Calculated properties

crystal	space group	theory	result
W3Se2S4	P3m1	hybrid DFT (HSE06)	computed smallest valence-to-conduction band separation at the same k-point 1.37 eV; computed band-gap energy (incl. SOC) 1.07 eV; computed direct band gap with SOC 1.07 eV
K2Zr(AsO4)2	P-3	hybrid DFT (HSE06)	computed smallest valence-to-conduction band separation at the same k-point 6.24 eV; computed band-gap energy (incl. SOC) 6.20 eV
AgZnBr3	C2/m	hybrid DFT (HSE06)	computed smallest valence-to-conduction band separation at the same k-point 3.20 eV; computed band-gap energy (incl. SOC) 3.10 eV
MnP2S6	C2/c	hybrid DFT (HSE06)	computed smallest valence-to-conduction band separation at the same k-point 3.03 eV
Rb2Mg3PaF12	R-3m	hybrid DFT (HSE06)	computed smallest valence-to-conduction band separation at the same k-point 3.56 eV
YAlIrO6	P-31c	hybrid DFT (HSE06)	computed smallest valence-to-conduction band separation at the same k-point 1.95 eV
HgZnSe2	Pna21	hybrid DFT (HSE06)	computed smallest valence-to-conduction band separation at the same k-point 1.07 eV; computed band-gap energy (incl. SOC) 0.95 eV; computed direct band gap with SOC 0.95 eV
SiAs4Te7	P-3m1	GW (G₀W₀@HSE06)	computed smallest valence-to-conduction band separation at the same k-point 0.42 eV; quasiparticle residue at the top of the valence band 0.77; Z factor at the conduction band edge 0.77